HISS predicts that N on O's site near the interface of amorphous Al2O3 on amorphous InGaZnO4 (6.6 Å into the amorphous InGaZnO4 from interface 2) (remark: one site in one model; a metastable level in HSE06; includes a wider rearrangement of the stack; the same calculation in HSE06 missed its lab check) has a thermodynamic charge-state transition energy (0/-1) measured from the valence band top of amorphous InGaZnO4 of 1.31 eV.